First-principles data

Formula; System; Method; Remark; Quadrupole coupling C_Q of ¹⁷O [MHz]
amorphous InGaZnO4 (cooled at 270 K/ps); "O atom (bonded to 2 In, 1 Ga and 1 Zn; 3.41 Å from the defect) at an O vacancy holding one H (charge +1; as H on metal; the missing O was bonded to 2 In and 2 Zn; nearest metals Zn at 1.8 Å, Zn at 1.8 Å, In at 2.6 Å, In at 2.7 Å and Ga at 2.8 Å)"; LAK on r2SCAN geometries; "such values missed their lab check; a learned potential made the glass"; -1.86